Calculations on CuNi2Co [R3m] with r2SCAN meta-GGA yield a ΔH_f of 0.03 eV/atom.
Calculations on Bi2Na2K3Cs [P3m1] with r2SCAN+rVV10 yield a ΔH_f of -0.52 eV/atom.
With r2SCAN meta-GGA, we obtain for NiRhPd [Pmm2] a ΔH_f of 0.05 eV/atom.
With r2SCAN meta-GGA, we obtain for CuPtPdSc [F-43m] a ΔH_f of -0.76 eV/atom.